{"compound": "Ga2AlNP2", "space_group": "No. 156", "method": "PBEsol", "volume [Å³/atom]": 17.1}